{"formula": "Lu2In4C3At6", "sg": "C2/m", "xc": "PET-MAD-S 1.6 (machine-learned potential)", "remark": "doubtful: it includes the strain energy of another functional's geometry", "ΔHf [eV per atom]": -0.20}
{"formula": "ordered Mo0.5W0.5Te2", "sg": "No. 31", "xc": "rVV10", "ΔHf [eV per atom]": -0.09}
{"formula": "Y3La2", "sg": "No. 166", "xc": "HSE06", "remark": "doubtful: it includes the strain energy of another functional's geometry", "ΔHf [eV per atom]": 0.03}
{"formula": "post-perovskite magnesium metagermanate", "xc": "HSE06", "ΔHf [eV per atom]": -2.06, "measured": "MgGeO3 (phase not stated): formation enthalpy -1208.3 kJ/mol (298 K)"}